* Al3AsSb2 (space group P63mc), neutral Al-on-As antisite, 48-atom cell, from the pure elements: DFT-PBEsol defect formation energy 2.97 eV
* Rh4PtGa5 (space group P4/mmm), neutral missing platinum atom, 40-atom supercell, referenced to the pure elements: DFT-PBEsol defect formation energy 0.94 eV